According to DFT (r2SCAN), GeMnTa (P-62m) has a log moment slope with log volume of 1.53 and a hydrostatic bulk modulus of 161 GPa.
At the r²SCAN+rVV10 level, CrNa$_{2}$Te$_{6}$Ti$_{2}$ (P-1) shows a formation energy of -0.83 eV per atom.
At the DFT (r2SCAN) level, PtYZn$_{2}$ (Cmcm) shows a mean Bader basin volume (Y) of 15.3 Å³, a mean Bader basin volume (Pt) of 25.1 Å³ and a mean Bader basin volume (Zn) of 16.1 Å³.
According to DFT (r2SCAN), GePt$_{2}$Sc (P6$_{3}$/mmc) has a states at the Fermi level per eV per atom of its element (Sc 3d) of 0.42, a states at the Fermi level per eV per atom of its element (Pt 5d) of 0.17, a states at the Fermi level per eV per atom of its element (Ge 4s) of 0.033 and a states at the Fermi level per eV per atom of its element (Ge 4p) of 0.33.
According to r²SCAN with spin–orbit coupling, ClCs$_{6}$F$_{3}$H$_{2}$ (C2/m) has a valence spin splitting of 0.00 meV, a valence spin splitting coefficient α of 0.00 eV Å, a conduction spin splitting of 0.00 meV and a conduction spin splitting coefficient α of 0.00 eV Å.
According to r²SCAN+rVV10, CdCl$_{3}$Na (R-3) has a mean Bader basin volume (Na) of 9.2 Å³, a mean Bader basin volume (Cd) of 15.9 Å³ and a mean Bader basin volume (Cl) of 31.7 Å³.
At the DFT (r2SCAN) level, HfNSc (P3m1) shows a colour CIELAB (L*) of 70, a colour CIELAB (a*) of 0.00, a colour CIELAB (b*) of 7 and a colour CIELAB (C*) of 7.
According to hybrid DFT (HSE06), Cl$_{5}$K$_{2}$Pu (Pnma) has a computed least direct gap of 3.43 eV.
At the DFT (r2SCAN) level, Ag$_{7}$F$_{12}$Zn (R-3) shows a plasma frequency of 0.77 eV, a rms Fermi velocity of 1.21 ×10⁵ m/s, a resistivity times mean free path of 106 ×10⁻¹⁶ Ω m², a lowest plasma frequency of 0.74 eV, a highest plasma frequency of 0.78 eV and a resistivity times mean free path along best axis of 105 ×10⁻¹⁶ Ω m².
According to DFT (r2SCAN), the 99Ru Mössbauer spectrum of GaRu$_{6}$Ti$_{5}$ (Immm) has a mean isomer shift against Ru metal of -0.09 mm/s.
According to DFT (r2SCAN), YRhP (P213) has a plasma frequency of 1.10 eV, a rms Fermi velocity of 2.15 ×10⁵ m/s and a resistivity times mean free path of 102 ×10⁻¹⁶ Ω m².
According to hybrid DFT (HSE06), GaIrO$_{7}$Sr$_{3}$ (Cm) has a computed band gap of 0.00 eV.